tetragonal PdGaAl in I4mm, (1 0 0) slab, 6.7 Å slab; SevenNet-l3i5 (machine-learned potential); surface formation energy: 1.02 J/m²
tetragonal Sc2ZrGa2 in P4/mbm, (1 0 0) slab, 11.4 Å slab; r2SCAN+SOC (remark: doubtful: it includes the strain energy of another functional's geometry); surface formation energy: 1.72 J/m²
tetragonal Cs2PdI2Cl4 in I4/mmm, (1 0 0) slab, 8.0 Å slab; PBEsol; surface formation energy: 0.12 J/m²
Ga3Al2P5 in Imm2, (010) surface, 9.6 Å film; r2SCAN; surface formation energy: 0.89 J/m²
hexagonal Al2O3 (alumina) in P6_3/mmc, (10-10) slab, 5.2 Å slab; r2SCAN+D3(BJ); surface formation energy: 1.64 J/m² [experiment: Al2O3 (phase not stated): mean surface energy = 0.905 J/m² (polycrystal)]
CdCo2F6 in P-31m, (10-10) surface, 9.0 Å film; HSE06; surface formation energy: 0.70 J/m²
tetragonal ZrMnPt2 in I4/mmm, (1 0 0) slab, 10.0 Å slab; PET-OMat-S (machine-learned potential); surface formation energy: 1.68 J/m²
tetragonal Zr3Fe2Ir in P4/mmm, (1 1 0) slab, 9.0 Å slab; r2SCAN; surface formation energy: 1.81 J/m²
orthorhombic Sc2TiRu3Si3 in Amm2, (0 1 0) slab, 11.6 Å slab; HSE06 (remark: doubtful: it includes the strain energy of another functional's geometry); surface formation energy: 2.40 J/m²
cubic ScAuZnIn in F-43m, (1 1 0) slab, 11.7 Å slab; r2SCAN; surface formation energy: 0.93 J/m²
KTlCdSnTe4 in I222, (010) surface, 12.6 Å film; optB88-vdW (remark: doubtful: it includes the strain energy of another functional's geometry); surface formation energy: 0.31 J/m²
cubic LaYRuCu in F-43m, (1 1 0) slab, 4.9 Å slab; PBEsol; surface formation energy: 0.85 J/m²
rhombohedral Ba2PtAl2 in R-3m, (11-20) slab, 4.3 Å slab; r2SCAN (remark: doubtful: it includes the strain energy of another functional's geometry); surface formation energy: 0.66 J/m²
YVO3 in Pnma, (100) surface, 5.6 Å film; PBEsol; surface formation energy: 1.47 J/m²
rhombohedral Mg2Cd3S3Te2 in R3m, (11-20) slab, 8.5 Å slab; PBEsol; surface formation energy: 0.31 J/m²
rhombohedral LaY2ScIn4 in R-3m, (11-20) slab, 13.1 Å slab; PET-OMAD-S (machine-learned potential); surface formation energy: 0.86 J/m²